Calculated properties

ScRhCu4 (F-43m) by DFT-r2SCAN => σ$_{abs}$/V for a small spherical nanoparticle in water at λ = 400–700 nm 15 μm²/μm³, σ$_{abs}$/V for a small spherical nanoparticle in water at λ = 700–1350 nm 3.7 μm²/μm³
TiCo4Ga (F-43m) by DFT-r2SCAN => σ$_{abs}$/V for a small spherical nanoparticle in water at λ = 400–700 nm 12 μm²/μm³, σ$_{abs}$/V for a small spherical nanoparticle in water at λ = 700–1350 nm 3.5 μm²/μm³
ordered Mg$_{4.5}$Zn$_{0.5}$In (P4/mmm, #123) by DFT-r2SCAN => σ$_{abs}$/V for a small spherical nanoparticle in water at λ = 400–700 nm 7.1 μm²/μm³, σ$_{abs}$/V for a small spherical nanoparticle in water at λ = 700–1350 nm 1.5 μm²/μm³
BaCuZnGa (R3m, #160) by DFT-r2SCAN => σ$_{abs}$/V for a small spherical nanoparticle in water at λ = 400–700 nm 25 μm²/μm³, σ$_{abs}$/V for a small spherical nanoparticle in water at λ = 700–1350 nm 6.9 μm²/μm³
SrCaCu4 (Immm) by DFT-r2SCAN => σ$_{abs}$/V for a small spherical nanoparticle in water at λ = 400–700 nm 24 μm²/μm³, σ$_{abs}$/V for a small spherical nanoparticle in water at λ = 700–1350 nm 9.0 μm²/μm³
ordered BaAu$_{2}$In$_{0.5}$Al$_{1.5}$ (P-4m2, #115) by DFT-r2SCAN => σ$_{abs}$/V for a small spherical nanoparticle in water at λ = 400–700 nm 26 μm²/μm³, σ$_{abs}$/V for a small spherical nanoparticle in water at λ = 700–1350 nm 4.4 μm²/μm³
Ir8Pd (I4/mmm) by DFT-r2SCAN => σ$_{abs}$/V for a small spherical nanoparticle in water at λ = 400–700 nm 6.9 μm²/μm³, σ$_{abs}$/V for a small spherical nanoparticle in water at λ = 700–1350 nm 1.8 μm²/μm³
ScFeRuP$_{2}$ (I-4m2, #119) by DFT-r2SCAN => σ$_{abs}$/V for a small spherical nanoparticle in water at λ = 400–700 nm 14 μm²/μm³, σ$_{abs}$/V for a small spherical nanoparticle in water at λ = 700–1350 nm 6.3 μm²/μm³
Fe$_{4}$Al$_{2}$C (I4$_{1}$/amd, #141) by DFT-r2SCAN => σ$_{abs}$/V for a small spherical nanoparticle in water at λ = 400–700 nm 14 μm²/μm³, σ$_{abs}$/V for a small spherical nanoparticle in water at λ = 700–1350 nm 5.2 μm²/μm³
Zn9GaAl2 (P4/mmm) by DFT-r2SCAN => σ$_{abs}$/V for a small spherical nanoparticle in water at λ = 400–700 nm 6.5 μm²/μm³, σ$_{abs}$/V for a small spherical nanoparticle in water at λ = 700–1350 nm 0.32 μm²/μm³
NdPtGa (Pnma, #62) by DFT-r2SCAN => σ$_{abs}$/V for a small spherical nanoparticle in water at λ = 400–700 nm 21 μm²/μm³, σ$_{abs}$/V for a small spherical nanoparticle in water at λ = 700–1350 nm 5.3 μm²/μm³
ordered AgGa$_{1.5}$Al$_{0.5}$ (C2/m, #12) by DFT-r2SCAN => σ$_{abs}$/V for a small spherical nanoparticle in water at λ = 400–700 nm 7.7 μm²/μm³, σ$_{abs}$/V for a small spherical nanoparticle in water at λ = 700–1350 nm 2.2 μm²/μm³
Ir$_{5}$Ga (Cmmm, #65) by DFT-r2SCAN => σ$_{abs}$/V for a small spherical nanoparticle in water at λ = 400–700 nm 9.0 μm²/μm³, σ$_{abs}$/V for a small spherical nanoparticle in water at λ = 700–1350 nm 2.5 μm²/μm³
Nb$_{2}$MoRh (P4/mmm, #123) by DFT-r2SCAN => σ$_{abs}$/V for a small spherical nanoparticle in water at λ = 400–700 nm 9.9 μm²/μm³, σ$_{abs}$/V for a small spherical nanoparticle in water at λ = 700–1350 nm 2.8 μm²/μm³
MgCu$_{4}$Zn$_{8}$ (I4/m, #87) by DFT-r2SCAN => σ$_{abs}$/V for a small spherical nanoparticle in water at λ = 400–700 nm 10 μm²/μm³, σ$_{abs}$/V for a small spherical nanoparticle in water at λ = 700–1350 nm 4.3 μm²/μm³
La$_{4}$SiAsSe$_{2}$ (P2/m, #10) by r2SCAN+rVV10 => σ$_{abs}$/V for a small spherical nanoparticle in water at λ = 400–700 nm 12 μm²/μm³, σ$_{abs}$/V for a small spherical nanoparticle in water at λ = 700–1350 nm 7.6 μm²/μm³
V$_{2}$RhIr$_{3}$ (Cmmm, #65) by DFT-r2SCAN => σ$_{abs}$/V for a small spherical nanoparticle in water at λ = 400–700 nm 6.4 μm²/μm³, σ$_{abs}$/V for a small spherical nanoparticle in water at λ = 700–1350 nm 2.6 μm²/μm³
Ti$_{3}$TaFe$_{2}$ (P4/mmm, #123) by DFT-r2SCAN => σ$_{abs}$/V for a small spherical nanoparticle in water at λ = 400–700 nm 10 μm²/μm³, σ$_{abs}$/V for a small spherical nanoparticle in water at λ = 700–1350 nm 4.3 μm²/μm³
SrPt$_{2}$CuGa (I-4m2, #119) by DFT-r2SCAN => σ$_{abs}$/V for a small spherical nanoparticle in water at λ = 400–700 nm 18 μm²/μm³, σ$_{abs}$/V for a small spherical nanoparticle in water at λ = 700–1350 nm 8.3 μm²/μm³
La$_{4}$PtAl (P2$_{1}$/m, #11) by DFT-r2SCAN => σ$_{abs}$/V for a small spherical nanoparticle in water at λ = 400–700 nm 20 μm²/μm³, σ$_{abs}$/V for a small spherical nanoparticle in water at λ = 700–1350 nm 4.3 μm²/μm³
Au$_{3}$In$_{2}$Sb$_{2}$ (C2/m, #12) by DFT-r2SCAN => σ$_{abs}$/V for a small spherical nanoparticle in water at λ = 400–700 nm 12 μm²/μm³, σ$_{abs}$/V for a small spherical nanoparticle in water at λ = 700–1350 nm 3.8 μm²/μm³
Zn$_{3}$Ga$_{3}$Al (R-3, #148) by DFT-r2SCAN => σ$_{abs}$/V for a small spherical nanoparticle in water at λ = 400–700 nm 2.9 μm²/μm³, σ$_{abs}$/V for a small spherical nanoparticle in water at λ = 700–1350 nm 0.81 μm²/μm³
CaLa$_{2}$YSb$_{4}$ (P2/m, #10) by r2SCAN+rVV10 => σ$_{abs}$/V for a small spherical nanoparticle in water at λ = 400–700 nm 13 μm²/μm³, σ$_{abs}$/V for a small spherical nanoparticle in water at λ = 700–1350 nm 9.8 μm²/μm³
Pd$_{2}$Ag$_{4}$Au$_{3}$ (C2/m, #12) by DFT-r2SCAN => σ$_{abs}$/V for a small spherical nanoparticle in water at λ = 400–700 nm 25 μm²/μm³, σ$_{abs}$/V for a small spherical nanoparticle in water at λ = 700–1350 nm 5.0 μm²/μm³